Calculated properties

DFT (r2SCAN) gives a pair made of Zr replacing La and F replacing O in hexagonal lanthanum(III) oxide (charge 0, on the O site with 6 La at 2.73 Å, atom: Zr with 5 O at 2.06 to 2.25 Å, part of the defect) a ground-state Bader charge of Zr of 2.00 e.
r2SCAN on r2SCAN+rVV10 geometries predicts that a surface Zr atom (bonded to 6 O, and to O of the adsorbate; 1.1 Å below the adsorbate-free surface's top heavy atom; one of 3 alike) beside reacted Ti(OiPr)4 (split into C9H21O3Ti (on O and Zr) and C3H7O (on Zr)) on bare monoclinic ZrO2(-111) (coverage 0.56 per nm²) (remark: other products may be lower) has a Bader charge on Zr in the ground state of 2.65 e, a Bader charge on Zr in the core-hole state, including the charge of the hole of 2.71 e and a difference between the highest and lowest initial-state Zr 3d5/2 shifts of like atoms of 0.28 eV.